{"compound": "Ta₈Ir₈Cu₃Ga₃Sn₅", "space_group": "R3m", "method": "DFT-r2SCAN", "net magnetic moment [μB/atom]": 0.00}
{"compound": "GeWO4", "space_group": "P21/c", "method": "DFT-r2SCAN", "volume [Å³/atom]": 13.5}
{"compound": "SiO2", "space_group": "R-3m", "method": "DFT-r2SCAN", "net magnetic moment [μB/atom]": 0.00}
{"compound": "PbAl₂O(BO₃)₂", "space_group": "R-3c", "method": "DFT-r2SCAN", "density [g/cm³]": 3.86, "cohesive energy [eV/atom]": 6.19}
{"compound": "ScSbO₄", "space_group": "P2/c", "method": "r2SCAN+rVV10", "calculated least direct gap [eV]": 3.73}
{"compound": "HoCoSi", "space_group": "Pnma", "method": "DFT-r2SCAN", "remark": "4f moments left out", "largest atomic moment [μB]": 0.99, "magnetisation [T]": 0.00, "size of the spin polarisation at Fermi level [%]": 0.00, "lead of parallel spins over the best other order [meV per magnetic atom]": -29}
{"compound": "Mg₆Ni₃Zn₂InSb₃Te₆", "space_group": "P3m1", "method": "DFT-r2SCAN", "density [g/cm³]": 5.86, "energy above competing phases [meV/atom]": 87, "cohesive energy [eV/atom]": 3.05, "states at Fermi level [per eV per atom]": 0.16}
{"compound": "CsRbPtGe₂", "space_group": "P-1", "method": "r2SCAN+rVV10", "net magnetic moment [μB/atom]": 0.00}
{"compound": "In₂Ga₇AlAs₁₀", "space_group": "P1", "method": "r2SCAN+rVV10", "formation energy [eV/atom]": -0.43}
{"compound": "Cs₃CaH₅", "space_group": "Immm", "method": "r2SCAN+rVV10", "shear modulus [GPa]": 8, "Young's modulus [GPa]": 21}
{"compound": "BaLaAg10", "space_group": "Pmmm", "system": "(001) surface", "method": "DFT-r2SCAN", "surface energy [J/m2]": 0.67}
{"compound": "Zr₃Al(100)", "space_group": "I4/mmm", "method": "DFT-r2SCAN", "work function [eV]": 3.76}